First-principles data

Y2MgZn2 (Cmmm, No. 65) | DFT-PBE | formation energy: -0.29 eV per atom